Relaxed structures from a DFT study of the reaction H2* → 2 H* on Si-terminated tetragonal WSi2(112) precovered with 12.1 O per nm²

They can include metastable forms and reference structures, such as a clean host or a free molecule. Learned potentials proposed many of the starting structures, and made any amorphous part.

A slab (O15Si60W24), relaxed in rev-vdW-DF2 with the first 48 atoms held:
99
Lattice="12.8777 0 0 -3.2607 9.6582 0 0 0 25" pbc="T T F"
Si 3.079 3.092 6
Si 9.518 3.092 6
Si -0.154 6.311 6
Si 6.285 6.311 6
Si 3.051 9.531 6
Si 9.49 9.531 6
Si 5.51 2.3 6.67
Si 11.949 2.3 6.67
Si 2.276 5.519 6.67
Si 8.715 5.519 6.67
Si -0.957 8.739 6.67
Si 5.482 8.739 6.67
W 1.479 1.485 7.322
W 7.918 1.485 7.322
W 4.685 4.705 7.322
W 11.124 4.705 7.322
W 1.451 7.924 7.322
W 7.89 7.924 7.322
Si 3.887 0.671 7.973
Si 10.326 0.671 7.973
Si 0.654 3.89 7.973
Si 7.093 3.89 7.973
Si 3.86 7.109 7.973
Si 10.299 7.109 7.973
Si 3.085 3.098 8.643
Si 9.524 3.098 8.643
Si -0.148 6.317 8.643
Si 6.29 6.317 8.643
Si 3.057 9.537 8.643
Si 9.496 9.537 8.643
W 5.493 2.283 9.294
W 11.932 2.283 9.294
W 2.26 5.503 9.294
W 8.699 5.503 9.294
W -0.973 8.722 9.294
W 5.465 8.722 9.294
Si 1.462 1.468 9.946
Si 7.901 1.468 9.946
Si 4.668 4.688 9.946
Si 11.107 4.688 9.946
Si 1.435 7.907 9.946
Si 7.874 7.907 9.946
Si 3.893 0.676 10.616
Si 10.332 0.676 10.616
Si 0.66 3.896 10.616
Si 7.099 3.896 10.616
Si 3.866 7.115 10.616
Si 10.304 7.115 10.616
W 9.513 3.08 11.179
W -0.142 6.316 11.195
W 6.278 6.321 11.231
W 3.056 9.518 11.199
W 3.08 3.082 11.27
W 9.494 9.553 11.263
Si 5.505 2.29 12.032
Si 11.834 2.286 12.022
Si 2.17 5.457 12.047
Si 8.713 5.538 12.001
Si -0.896 8.745 11.98
Si 5.39 8.686 12.074
Si 8.04 1.498 12.539
Si 4.867 4.652 12.515
Si 11.15 4.766 12.524
Si 1.627 7.917 12.53
Si 8 7.925 12.602
Si 1.61 1.615 12.796
W 7.216 3.854 13.138
W 10.405 7.119 13.11
W 10.317 0.598 13.235
W 4.014 0.669 13.244
W 0.48 3.918 13.211
W 3.867 6.973 13.26
Si -3.001 9.378 13.796
O 6.013 0.623 14.504
O 9.099 3.909 14.472
Si 12.047 2.383 14.702
Si 6.894 5.669 14.729
O -0.58 7.134 14.73
Si 5.703 8.637 14.682
O 12.091 0.657 14.751
O 3.175 5.865 14.769
O 5.824 6.931 14.844
Si 0.421 8.457 14.8
Si 9.635 5.512 14.933
Si 6.633 2.2 14.986
Si 9.436 2.298 14.99
Si 3.123 8.689 14.99
Si 3.88 2.358 15.13
Si 2.017 4.699 15.071
Si -0.417 5.434 15.139
O 8.197 6.002 15.69
O 2.879 3.448 15.79
O 1.72 8.259 15.816
O 8.032 2.023 15.874
O 5.302 2.576 15.936
O 10.844 2.574 15.856
O 10.969 5.304 15.906
O 4.524 8.909 15.858
O 0.893 5.335 16.167
